Calculated properties

[r2SCAN+rVV10] α-cristobalite SiO2(101) with 4.9 single silanols per nm², band of the antisymmetric deformation of CH3 bonded to Si (6 modes per cell) at the reacting site before the step O-SiMe3* + ZrCp(NMe2)3 → O-Zr(C5H5)(NMe2)2* + SiMe3(NMe2) (earlier: SiMe3(NMe2) binds at O-H and loses NMe2 as HNMe2), 1.6 nm² cell (remark: such values missed their lab check in r2SCAN+rVV10): harmonic wavenumber (intensity-weighted mean) = 1455 cm-1, harmonic wavenumber with D in place of H = 1049 cm-1